DFT results

1. InGa2P2As (P3m1), Se substituting for P (next to 3 Ga and 1 In), 1 in 8: DFT-PBE computed widest gap in the density of states around E_F 0.440 eV, computed highest occupied to lowest unoccupied eigenvalue gap 0.000 eV
2. Ti3Sb (Pm-3n, #223): DFT (LDA) density of electronic states g(E) within roughly 0.4 eV on either side of the Fermi level 1.537 states/eV per atom
3. TiO2 (Pnma, #62): DFT-PBEsol a 5.914 Å, unit-cell edge length b 3.723 Å, unit cell dimension c 9.038 Å, crystal density 2.666 g/cm³, average nearest-neighbor distance 1.826 Å, shortest interatomic contact 1.771 Å [measured: TiO2 (rutile, P42/mnm): density = 4.3 g/cm³ (specific gravity)]
4. W2C (Pbcn, #60), neutral C_i, 24-atom supercell: DFT-PBEsol density of electronic states g(E) within roughly 0.4 eV on either side of the Fermi level 0.490 states/eV per atom
5. MnB2 (P6/mmm, #191), neutral V_B, 24-atom simulation cell, B-rich chemical potentials: r2SCAN+rVV10 (remark: doubtful: it includes the strain energy of another functional's geometry) E_form 0.81 eV
6. rock-salt RbH (Fm-3m): DFT-PBE average electronic part of the relative permittivity 2.849, n_∞ (orientational average) 1.688, birefringence Δn (n_e − n_o) 0.000
7. Hf2ZrTiO8 (Pmm2, #25), N_O (site 2 of 6), 1/16 substitution: DFT-PBE ΔE_sub 5.29 eV
8. WMo2S6 (Cm, #8), neutral V_S (site 5 of 6), 27-atom cell, chemical potentials of the pure elements: PET-OMAD-S+D3(BJ) (machine-learned potential) E_form 3.34 eV
9. fluorite-type LuH2, neutral Lu_i, 24-atom simulation cell, Lu-rich chemical potentials: PET-OMat-S (machine-learned potential) E_form 6.02 eV
10. wolframite-type ScTaO4 (001) surface (P2/c, #13), t_film = 5.2 Å: DFT-PBEsol IP 6.64 eV
11. TaRuO4 (100) surface (Cmmm, #65), t_film = 12.8 Å: DFT (LDA) density of electronic states g(E) within roughly 0.2 eV on either side of the Fermi level 0.664 states/eV per atom
12. K2Te (111) surface (Fm-3m, #225), t_film = 9.5 Å: DFT-r2SCAN electron affinity χ 1.09 eV